Calculated properties

- H-terminated Si(111) with one H per top-layer Si atom, etch step (*Si)3SiH + H2(g) → (*Si)2SiH2 + *SiH (H2 breaking the Si-Si back bond), periodic surface cell, 1.15 nm² in area: RPBE//r2SCAN+rVV10 (remark: r2SCAN+rVV10 missed its lab check on barriers) activation barrier (from the adsorbed state) 2.90 eV, transition-state energy (relative to the separated reactants) 2.90 eV, reverse barrier 1.79 eV
- hydroxylated α-quartz SiO2(0001) (9.7 geminal silanols/nm²), etch step (*O)SiF3 + H2S(g) → *OH + SiF3(SH)(g) (H2S breaking the last Si-O back bond; once the site has reacted with 1 HF), simulation box with 1.44 nm² in-plane area: HSE06-D3(BJ)//r2SCAN+rVV10 with a ωB97M-V cluster correction (remark: r2SCAN+rVV10 missed its lab check on barriers) activation barrier (from the adsorbed state) 2.09 eV, transition-state energy (relative to the separated reactants) 1.65 eV, reverse barrier (from the adsorbed products) 1.33 eV